First-principles data

At the one-shot HSE06 on r2SCAN+rVV10 orbitals and geometries level, a free-standing HfO<sub>2</sub> slab (parent phase: monoclinic P21/c, orientation: (-111), cation layers: 6) (bare, doped with 1 La for Hf and 1 interstitial H per 44 Å² cell, dopants in the outermost cation layer) (remark: the same calculation in r2SCAN+rVV10 missed its lab check) shows a seg. energy w.r.t. mid-film (negative means favorable) of -2.975 eV per La.
At the one-shot HSE06 on r2SCAN+rVV10 orbitals and geometries level, a free-standing (101) slab of tetragonal (P42/nmc) ZrO<sub>2</sub> with 6 cation layers (indexed on a 3.6 × 3.6 × 5.2 Å cell, bare, doped with 1 La for Zr and 1 interstitial H per 45 Å² cell, dopants in the outermost cation layer) (remark: the same calculation in r2SCAN+rVV10 missed its lab check) shows a seg. energy w.r.t. mid-film (negative means favorable) of -2.511 eV per La.
According to r2SCAN+rVV10, a free-standing (001) film of 6 cation layers cut from polar orthorhombic (Pca21) Hf0.5Zr0.5O2 (polar axis c, Hf and Zr in alternate planes, 1×2 cell, with 2 × (OH⁻ added on the positive face and H⁺ added on the negative face), doped with 2 La for Hf and 1 O vacancy per 53 Å² cell, dopants in the outermost cation layer at the polarization's negative face) (remark: this method missed its lab check; the doped film is only metastable with the dopants in the middle) has a seg. energy w.r.t. mid-film (negative means favorable) of -1.200 eV per La.